* orthorhombic GaAl5As6 (space group C222, No. 21): HSE12 calculated smallest direct gap 2.333 eV
* Cs3RbTe2 (space group P-4m2), +1.5% biaxial strain in the (001) plane: DD-RSH-CAM+SOC calculated smallest direct gap 3.477 eV
* AsTaO4 (space group Cm): DD-PBE0 calculated smallest direct gap 4.752 eV
* Al4GeHfO10 (space group Amm2): HSE calculated smallest direct gap 5.948 eV
* tetragonal SrCaO2 (space group P4/mmm, No. 123), under 8 GPa: r²SCAN-L calculated smallest direct gap 3.459 eV
* orthorhombic Al4AsSb3 (space group Amm2, No. 38): HSE calculated smallest direct gap 1.167 eV
* monoclinic Sr2YSbO6 (space group C2/m, No. 12), using the Sr2ScSbO6 cell parameters: DD-RSH-CAM+SOC calculated smallest direct gap 8.392 eV
* MgZrN2 (space group R-3m), at 10 GPa: HSE calculated smallest direct gap 3.046 eV
* orthorhombic Fe2BiSbO8 (space group Immm, No. 71): HSE calculated smallest direct gap 2.260 eV, largest spin moment on one atom 4.200 μB
* trigonal GaAl2P2As (space group P3m1, No. 156), uniaxially strained by +2% along [11-20], zero transverse strain: PBEsol+D3(BJ) calculated smallest direct gap 1.466 eV
* rhombohedral BaS (space group R3m, No. 160): HSE calculated smallest direct gap 3.448 eV; vs lab value: BaS (NaCl structure, Fm-3m): smallest direct gap 3.94 eV (2 K, at X)
* triclinic PdV2O6 (space group P-1, No. 2), using the CuV2O6 cell parameters: r²SCAN calculated smallest direct gap 1.106 eV
* rhombohedral Ca2InIO6 (space group R3, No. 146): HSE calculated smallest direct gap 2.955 eV
* MgCd2Se2Te (space group Cm): HSE calculated smallest direct gap 1.838 eV
* AgCuAl2Te4 (space group I-42m): HSE calculated smallest direct gap 1.472 eV
* MgLuAlO4 (space group Imma): r²SCAN50 calculated smallest direct gap 8.445 eV
* Cs2PbCl2At2 (space group I4/mmm): B3LYP calculated smallest direct gap 3.518 eV
* tetragonal Cs2SiCl5I (space group I4mm, No. 107): r²SCAN calculated smallest direct gap 2.529 eV
* monoclinic InNbO4 (space group C2/m, No. 12): HISS calculated smallest direct gap 6.201 eV
* rhombohedral MgSnO3 (space group R3c, No. 161): r²SCAN calculated smallest direct gap 3.287 eV
* Mg3BN3 (space group P63/mmc): HSE calculated smallest direct gap 2.591 eV
* orthorhombic Ga2O3 (space group Pbcn, No. 60), ε_[001] = +2%, uniaxial: TASK calculated smallest direct gap 4.291 eV; vs lab value: unstrained Ga2O3 (β, C2/m): smallest direct gap 4.9 eV (ARPES)
* orthorhombic Cl (space group Cmce, No. 64), under 2 GPa: BLYP+D3 calculated smallest direct gap 1.870 eV
* rhombohedral Ca3Lu4O9 (space group R32, No. 155): HISS+SOC calculated smallest direct gap 5.860 eV